Simulation summary

GeO8Si2Ti (P3m1, trigonal), pressure: 15 GPa by PET-OMAD-S (machine-learned potential) -> volume 17.7 Å³ per atom
O9SnSr3Ti2 (Cmmm, orthorhombic) by LDA+U (remark: doubtful) -> mean electron mass 1.38 electron masses
O9Sn2Sr3Zr (Pmm2, orthorhombic) by DFT (PBEsol) -> volume 13.6 Å³ per atom
CoIrSi2 (P21, monoclinic), biaxially strained by -0.5% in the (001) plane by DFT (PBEsol) -> lattice constant a 4.539 Å, lattice constant b 4.571 Å, lattice constant c 4.608 Å, density 10.67 g/cm³, mean distance to the nearest neighbour 2.355 Å, shortest distance from Co to its first shell of neighbours 2.331 Å